First-principles data

Cu in Fm-3m, substitutional Ru-Ru pair on Cu sites, supercell size: 108 sites by r2SCAN -> Ru–Ru distance in the lowest-energy configuration found 2.42 Å